{"compound": "rhombohedral Pd3Se8(10-11) surface", "space_group": "R-3", "method": "RPBE", "ΔE_H (RPBE) [eV]": 0.05, "ΔE_O (RPBE) [eV]": 1.89, "RPBE adsorption energy difference E_ads(H) − E_ads(O) [eV]": -1.84}
{"compound": "cubic RaZrO3", "space_group": "Pm-3m", "method": "the study of doping limits (r²SCAN, against HSE06's band edges)", "CBM energy minus n-type Fermi-level pinning energy [eV]": -0.71, "p-type Fermi level limit above E_v [eV]": 0.92}
{"compound": "rhombohedral Nb5W2", "space_group": "R-3m", "method": "r²SCAN", "mean energy for a set of vacant lattice sites [eV]": 2.70}
{"compound": "alpha-ThSi2-type LaSi2", "system": "spin polarisation off", "method": "r²SCAN", "volume per atom [Å^3/atom]": 21.9}